Computed values

We ran Boltzmann equation in r2SCAN on Be3CoS4 [Pmn21] (temperature: 300) and found that its average phonon broadening relative to mode frequency at room temperature from the BTE with the r2SCAN functional is 0.41 % and its relative coherence contribution to the lattice thermal conductivity at room temperature (BTE, r2SCAN) is 0.39 %. When Mg2Mn3O8 [R-3m] (temperature: 300) is calculated with Boltzmann equation in r2SCAN, the average phonon broadening relative to mode frequency at room temperature from the BTE with the r2SCAN functional is 0.96 % and the relative coherence contribution to the lattice thermal conductivity at room temperature (BTE, r2SCAN) is 1.79 %. We ran Boltzmann equation in r2SCAN+rVV10 on Zn7CoTe8 [F-43m] (temperature: 300, grain: 50) and found that its average phonon broadening relative to mode frequency at room temperature from the BTE with the r2SCAN functional is 0.95 %. When BaPb4Se5 [I4/m] (temperature: 300) is calculated with Boltzmann equation in r2SCAN+rVV10, the average phonon broadening relative to mode frequency at room temperature from the BTE with the r2SCAN functional is 14.46 %. We ran Boltzmann equation in r2SCAN+rVV10 on W7MoSe16 [P-6m2] and found that its average phonon broadening relative to mode frequency at room temperature from the BTE with the r2SCAN functional is 0.22 % and its average κ_lat (r2SCAN+vdW, 300 K) is 32.4 W m-1 K-1. We ran Boltzmann equation in r2SCAN on GdYCu2O4 [P-3m1] (temperature: 300) and found that its average phonon broadening relative to mode frequency at room temperature from the BTE with the r2SCAN functional is 2.18 % and its relative coherence contribution to the lattice thermal conductivity at room temperature (BTE, r2SCAN) is 1.13 %. We ran Boltzmann equation in r2SCAN+rVV10 on Mg3VS4 [Pm-3m] (temperature: 300) and found that its average phonon broadening relative to mode frequency at room temperature from the BTE with the r2SCAN functional is 0.99 % and its relative coherence contribution to the lattice thermal conductivity at room temperature (BTE, r2SCAN) is 1.95 %. We ran Boltzmann equation in r2SCAN on ZnCoS2 [I-42d] (temperature: 300) and found that its average phonon broadening relative to mode frequency at room temperature from the BTE with the r2SCAN functional is 1.38 % and its relative coherence contribution to the lattice thermal conductivity at room temperature (BTE, r2SCAN) is 0.77 %.